{"compound": "(101) surface of α-cristobalite SiO2 with 4.9 Q³ silanols/nm²", "system": "band of the symmetric Ru-C stretch of CH bonded to two C and Ru (one mode per cell) at the reacting site after the step O-H* + Ru(EtCp)(dmpd) → O-Ru(EtCp)* + Hdmpd (dmpd = 2,4-dimethylpentadienyl), slab model with a cell area of 1.6 nm²", "method": "rev-vdW-DF2", "remark": "the product may have lower forms", "d_avg of the bonds involved in the stretching mode [angstrom]": 2.117}
{"compound": "clean (2 × 1) Si(001) surface", "system": "band of the symmetric Si-Cl stretch of Cl bonded to Si (mixed with the motion of the slab's own bonds; Si-Si stretch of Si bonded to three Cl and Si; one mode per cell) at the reacting site after the step SiHCl3(g) → SiCl3* + H* (at the two atoms of one dimer (bare Si and bare Si)), slab model with a cell area of 2.4 nm²", "method": "rev-vdW-DF2", "remark": "the product may have lower forms", "d_avg of the bonds involved in the stretching mode [angstrom]": 2.069}
{"compound": "NH2/NH-terminated β-Si3N4(0001) (6.0 NH2 nm⁻², 6.0 NH nm⁻²)", "system": "band of the C-H stretch of CH3 bonded to N (the highest in wavenumber of 3 such; one mode per cell) at the reacting site after the step N-H* + HfCp(NMe2)3 → N-Hf(C5H5)(NMe2)2* + HNMe2, slab model with a cell area of 1.5 nm²", "method": "PBEsol", "remark": "the product may have lower forms", "d_avg of the bonds involved in the stretching mode [angstrom]": 1.099}